First-principles data

## CaLaRu4P4 (Cmmm)
GGA-PBEsol results
remark: doubtful: it relaxed to a cell whose proportions differ from the given one's by over 8%
density of states within about 0.4 eV of the Fermi level: 0.368 states/eV per atom
shear modulus (Hill average): 87.52 GPa
Young's modulus (Hill average): 212.5 GPa
highest zone-centre vibration of the computed cell: 401.3 cm⁻¹
energy of mixing from CaRu2P2 and LaRu2P2 in the I4/mmm structure: 4.314 meV/atom
Poisson's ratio (Hill average): 0.214

## Ba₃MgTa₂O₉ (barium magnesium tantalate) (P3̄m1, no. 164)
G0W0+BSE results
binding energy of the lowest direct exciton: 0.682 eV
refractive index at 589 nm with excitons: 2.162

## ordered Mg₀.₅Cd₀.₅S₀.₂₅Se₀.₇₅ (P3m1, no. 156), +1% equibiaxial strain in (112̄0)
r²SCAN+D4 results
theoretical band gap: 1.72 eV

## ordered Si₀.₅Ge₀.₅ (Fmmm, no. 69)
GGA-PBEsol results
lowest optical phonon at the zone centre (negative if imaginary): 102.3 cm⁻¹